compound; symmetry; system; method; remark; result
AgAlHg₂S₄; Ama2; -; DFT (r2SCAN); -; m_e* 0.15 m_0
Ga₃Rh₄Sc; Pmmm; neutral Rh vacancy defect (next to 6 Ga, 6 Rh and 2 Sc), 32-atom supercell; DFT (r2SCAN); -; D(E) averaged from about 0.4 eV below to about 0.4 eV above E_F 0.321 states/eV per atom
Al₄AsGa₆P₈Sb; Pm; -; mBEEF; -; m_e* 0.17 m_0
ditantalum silicide (Ta₂Si); I4/mcm; Pd-for-Si substitution, 1 of 8 replaced; hybrid DFT (HSE06); -; D(E) averaged from about 0.4 eV below to about 0.4 eV above E_F 0.440 states/eV per atom
PdNi7; Fm-3m; -; HSE12s; doubtful: the run may have ended in a false, metastable or unconverged electronic or spin state; "D(E) averaged from about 0.4 eV below to about 0.4 eV above E_F 0.334 states/eV per atom; degree of spin polarisation around E_F -36.47 %; largest local spin magnetic moment μ_spin 1.209 Bohr magnetons"
C₆Cr₂₃; Fm3̄m; Cd-for-Cr substitution (4-fold site), 1 of 23 replaced; DFT-PBEsol; -; D(E) averaged from about 0.4 eV below to about 0.4 eV above E_F 0.871 states/eV per atom
Bi₃CrPd₁₂; P4/mmm; neutral Pd vacancy defect (site 1 of 5), 32-atom cell, μ_i = μ_i(pure element); r²SCAN+rVV10; doubtful: it includes the strain energy of another functional's geometry; defect formation enthalpy ΔH_f 1.96 eV
AgSr₂; C2/m; Ba-for-Sr substitution (3-fold site), 1 of 24 replaced; vdW-DF; doubtful: it includes the strain energy of another functional's geometry; ΔE_sub 0.19 eV
LaRuZn; P6̄2m; (101̄0) facet, slab thickness = 12.0 Å; DFT (r2SCAN); -; surface energy γ 1.09 J m-2
Al₂₅Sc₂Ti₉; Cm; near pair; DFT (r2SCAN); -; "D(E) averaged from about 0.4 eV below to about 0.4 eV above E_F 0.515 states/eV per atom; pair interaction energy (negative = attractive) 0.580 eV"
As₂C₂Nb₃Ti₃; Cm; -; mBEEF; doubtful: it includes the strain energy of another functional's geometry; heat of formation -0.83 eV per atom
HfMgSn₂; R3̄m; (112̄0) facet, slab thickness = 8.3 Å; hybrid DFT (HSE06); -; calculated electronic band gap 0.00 eV
Ag7Au2Cu; Pm; -; r²SCAN+SOC; doubtful: it includes the strain energy of another functional's geometry; excess enthalpy over a mechanical mixture of P2/m Ag₉Cu and P2/m Au₉Cu -35.95 meV per atom
GaIn₂N₅Sc₂; Immm; (010) facet, slab thickness = 4.6 Å; hybrid DFT (HSE06); -; "mean NN distance 2.171 angstrom; geometric slab thickness excluding atomic radii 2.423 angstrom; shortest interatomic distance d_min 2.052 angstrom"
AgGaZn; I4mm; Al-for-Zn substitution, 1 of 9 replaced; DFT (r2SCAN); -; "lattice constant a 3.509 angstrom; unit-cell parameter c 8.013 angstrom; average of the 10 shortest interatomic distances from the doping site 2.797 angstrom; relative variation of the volume per atom 0.510 %"
Al2NP; R3m; -; MACE-MPA-0 (machine-learned potential); -; bulk modulus 113 GPa
C₂Ge₂Si₃Sn; Cm; -; MACE-MPA-0 (machine-learned potential); doubtful: it relaxed to a cell whose proportions differ from the given one's by over 8%; "polycrystalline longitudinal elastic wave velocity v_l 5.452 km s⁻¹; v_t (polycrystal) 2.530 km s⁻¹; Debye temperature Θ_D from the average sound velocity 330.7 K"
B₄FeHf; Cmmm; neutral B vacancy defect (site 3 of 3), 24-atom supercell; DFT (r2SCAN); -; D(E) averaged from about 0.4 eV below to about 0.4 eV above E_F 0.328 states/eV per atom
NOZr₃; R3c; -; hybrid DFT (HSE06); doubtful: it includes the strain energy of another functional's geometry; excess enthalpy over a mechanical mixture of R3̄c Zr₃O₂ and R3̄c Zr₃N₂ -10.06 meV per atom
MgMnP; P4/nmm; (100) facet, slab thickness = 5.6 Å; DFT (r2SCAN); -; surface energy γ 1.16 J m-2
Bi₂CaLi₂Na₂; R3̄m; (112̄0) facet, slab thickness = 7.4 Å; hybrid DFT (HSE06); -; electron affinity (EA) 3.15 eV
Ga7As5Sb2; Cm; S substituting for Sb (site 1 of 2), 1 in 6; DFT-PBEsol; doubtful; ΔE_sub -0.55 eV
I₂La₂Pb; P3̄m1; freestanding sheet, 2L; rVV10; -; electron affinity (EA) 4.23 eV
L12 MnNi₃; -; Mg-for-Mn substitution, 25% Mg doping; AM05; -; "D(E) averaged from about 0.4 eV below to about 0.4 eV above E_F 1.306 states/eV per atom; degree of spin polarisation around E_F 18.78 %; net magnetic moment of the simulation cell (spin only) 12.61 Bohr magnetons; largest local spin magnetic moment μ_spin 2.863 Bohr magnetons"
MgNi; P6₃/mmc; neutral Ni vacancy defect, 36-atom supercell; r²SCAN+rVV10; -; D(E) averaged from about 0.4 eV below to about 0.4 eV above E_F 0.691 states/eV per atom
rubidium trichlorostannate (RbSnCl₃); Amm2; (010) facet, slab thickness = 11.4 Å; MS0; doubtful: the cells may differ in a second way, such as a distortion that only some of them made, so their differences needn't come from the stated change; ionization energy 5.57 eV
K₂O₄PtRb; I4̄m2; (100) facet, slab thickness = 9.5 Å; hybrid DFT (HSE06); -; vacuum work function 4.84 eV
As₄Ga₄InSb; Cm; neutral As vacancy defect (site 4 of 4), 30-atom supercell; hybrid DFT (HSE06); -; "calculated maximum bandgap in the neighbourhood of the Fermi energy 0.456 eV; calculated HOMO-LUMO gap 0.000 eV"
SbSe₃Si; -; neutral Se on the Si site in a sheet, 30-atom supercell; DFT (LDA); doubtful; ionization energy 5.40 eV
Co₅Mn; Amm2; -; DFT-PBEsol; doubtful; calculated electronic band gap 0.00 eV
Pd₂PtSn₂; Cmc2₁; -; DFT (r2SCAN); -; heat of formation -0.49 eV per atom
La3SeS2; P-3m1; -; DFT (r2SCAN); -; D(E) averaged from about 0.4 eV below to about 0.4 eV above E_F 0.559 states/eV per atom